DFT results

## Si dangling bond with three N back-bonds plus an added S atom near the interface between SiO2 and Si3N4, d_int = 6.8 Å (in a-Si3N4, from interface #1)
HISS results
remark: one site in one model; a lower structure may be missing; the passivant also bonds to other atoms; the same calculation in HSE06 missed its lab check
ε(+1/-1) − E_VBM, a-Si3N4: 2.84 eV
ε(-1/-3) − E_VBM, a-Si3N4: 3.64 eV